Calculated properties

At the r2SCAN level, the Re-Co-Ni compound ReCo₂Ni₂ (space group C2/m) shows a magnetization M of 0.0 Bohr magnetons per atom.
At the r2SCAN+rVV10 level, Cs₂Be₁₇NiHf₁₈Te₁₈ (space group C2) shows a magnetization M of 0.0 Bohr magnetons per atom.
At the r2SCAN level, Ta12VO33 (space group C2) (remark: the magnetic order is undecided) shows a magnetization M of 0.0 Bohr magnetons per atom.
According to r2SCAN, ordered W₀.₇₅Mo₀.₂₅ (space group Cmcm) has a magnetization M of 0.0 Bohr magnetons per atom.